Simulation summary

At the r2SCAN ΔSCF on r2SCAN+rVV10 geometries level, a Cl atom (bonded to Si; Cl-Si 2.08 Å) of intact adsorbed SiH2Cl2 on silicon (100) surface (2×1) whose dimers each carry one hydrogen atom and one NH₂ group, with all the groups on the same side of the row (areal coverage of 0.85 per square nanometer) (remark: its lab check passed, but had no case like this; at best metastable, as a reacted form is lower) shows a Cl 2p3/2 core-level binding energy (CLBE, from the surface's pre-adsorption vacuum level, aligned to one measured peak) of 203.80 eV.